InGa7Se6S2 in P3m1, P = 1 GPa by optB86b-vdW => theoretical band gap 0.82 eV